Simulation summary

formula & theory & result \\
\hline
Ir Σ13(134) GB with two H interstitials (sites 2 and 3), substitutional S (expanded site) and substitutional Si (compressed site) & PET-MAD (a learned potential) & segregation energy per point defect -0.753 eV; specific grain-boundary energy 0.412 J/m²; excess volume ΔV/A 1.18 Å \\
Σ5(310) GB of Mo co-doped with O and C at interstitial positions 1 and 3, respectively, with another C replacing Mo at the compressed site & LDA (Quantum ESPRESSO, on a learned potential's structure) & segregation energy per point defect -1.74 eV \\
O adlayer on a monolayer Fe film on the W(110) substrate & BEEF-vdW (VASP) & E$_{ads}$(O) at 1/4 ML -3.32 eV; ν$_{⊥}$(O) at 1/4 ML 421 cm^-1 \\
oxygen on the (0001) face of technetium subjected to -3% strain & the mean of r²SCAN and BEEF-vdW & E$_{ads}$(O) at 1/4 ML -3.42 eV; energy of adsorption of additional oxygen from 1/4 up to 1/2 monolayer coverage -3.14 eV; oxygen adsorption energy for the coverage step from 1/2 to 1 ML -2.61 eV; work-function change Δφ at 1/4 monolayer 0.41 eV; ν$_{⊥}$(O) at 1/4 ML 535 cm^-1; ΔE$_{swap}$ of the top two layers with O adsorbed 0.00 eV atom⁻¹ \\
oxidative addition of the H$_{3}$Si–SiH$_{2}$Cl bond to Al(CH$_{3}$) & CCSD(T) at the basis limit & barrier to insertion 65.54 kJ mol⁻¹; ΔE of reaction -111.73 kJ mol⁻¹; singlet-to-triplet excitation energy of the inserting species 205.22 kJ mol⁻¹ \\
O on Pt(111) & r²SCAN (VASP) & E$_{ads}$(O) at 1/4 ML -1.33 eV; work-function change Δφ at 1/4 monolayer 0.15 eV \\
oxygen diffusion along O–Si⁴⁺–O around site 12 in model A of the Si(001)/SiO$_{2}$ interface (Si–O–Si bond angles of 136° and 139°) & PET-MAD (a learned potential) & net energy change on hopping 0.580 eV; migration barrier 0.909 eV \\
Cu Σ11(113) GB with C segregated to interstitial site 1 in a 3× supercell & LDA (SIESTA, unrelaxed, basis: double-ζ polarised, transmission mesh ang: 130) & specific resistance γ$_{R}$ 0.4321 fΩ m² \\
Sb jump from Si³⁺ to Si⁴⁺ via bridging O at a rough SiO$_{2}$/Si(001) interface (across bridge 28, ∠Si–O–Si = 163°) & PET-MAD (a learned potential) & formation energy E$_{f}$ relative to the atom in bulk crystalline Si 5.52 eV; migration barrier 0.667 eV \\
oxygen on the (0001) face of lutetium subjected to +3% strain & PET-MAD (a learned potential) & E$_{ads}$(O) at 1/4 ML -7.51 eV; energy of adsorption of additional oxygen from 1/4 up to 1/2 monolayer coverage -7.38 eV; oxygen adsorption energy for the coverage step from 1/2 to 1 ML -7.37 eV; ν$_{⊥}$(O) at 1/4 ML 253 cm^-1 \\
As for Si in plane 2 (site 1, with 1 Ge and 3 Si as neighbours) at a contact of amorphous Ti0.62(Si,Ge)0.38 on Si0.5Ge0.5, sample 3 & a tunnelling model on r²SCAN (VASP, relaxed) & log₁₀ of contact resistivity ρ$_{c}$ in Ω-cm² -9.17 \\
O adlayer on a monolayer W film on the Re(0001) substrate & PET-MAD (a learned potential) & E$_{ads}$(O) at 1/4 ML -5.71 eV; energy of adsorption of additional oxygen from 1/4 up to 1/2 monolayer coverage -5.46 eV; oxygen adsorption energy for the coverage step from 1/2 to 1 ML -4.85 eV; ν$_{⊥}$(O) at 1/4 ML 542 cm^-1 \\
oxidative addition of the H$_{3}$Ge–OH bond to AlH & ωB97M-V (Psi4) & binding energy of the pre-reaction complex 57.22 kJ mol⁻¹; barrier to insertion -26.56 kJ mol⁻¹; ΔE of reaction -250.83 kJ mol⁻¹ \\
a (11-23) grain boundary in Ru with C in hole 1 and O in hole 2 & PET-MAD (a learned potential) & segregation energy per point defect -1.42 eV; specific grain-boundary energy -0.0217 J/m²; excess volume ΔV/A 0.522 Å \\
oxidative addition of the H$_{3}$Ge–OH bond to GeH$_{2}$ & OrbMol (a learned potential, on PBE0 structures) & binding energy of the pre-reaction complex 68.15 kJ mol⁻¹; barrier to insertion -18.89 kJ mol⁻¹; ΔE of reaction -174.89 kJ mol⁻¹ \\
silicon hopping along Si(III)–O–Si(IV) at the interface between Si(110) and SiO$_{2}$ subjected to +3.2% strain (model C, crossing 13 with a 136° Si–O–Si angle) & DFT-HSE06 & formation energy E$_{f}$ relative to the atom in bulk crystalline Si 2.49 eV; net energy change on hopping 0.0693 eV \\